{"compound": "rhombohedral GaInZnO4", "space_group": "R3m", "system": "In-site Fe (FeIn), ordered structure, charge state +1, 4 unpaired electrons, free-carrier scattering neglected, defect concentration 1 × 10²⁰ cm⁻³", "method": "r²SCAN + T-matrix and Boltzmann transport", "remark": "this method missed its lab check on dopants that give free carriers; the defect's scattering is probably a little low; leaves out scattering by the defect's spin or reorientation; the change in the bonds probably reaches beyond the atoms calculated; the real, disordered material conducts heat much less well", "mode-averaged phonon-defect scattering rate at 0.5 THz with only the interatomic force constants (IFCs) perturbed [ns⁻¹]": 0.037, "mode-averaged phonon-defect scattering rate at 1 THz with only the interatomic force constants (IFCs) perturbed [ns⁻¹]": 0.59, "mode-averaged phonon-defect scattering rate at 1.5 THz with only the interatomic force constants (IFCs) perturbed [ns⁻¹]": 3.2, "mode-averaged phonon-defect scattering rate at 2 THz with only the interatomic force constants (IFCs) perturbed [ns⁻¹]": 10, "mode-averaged phonon-defect scattering rate at 3 THz with only the interatomic force constants (IFCs) perturbed [ns⁻¹]": 50, "mode-averaged phonon-defect scattering rate at 4 THz with only the interatomic force constants (IFCs) perturbed [ns⁻¹]": 74}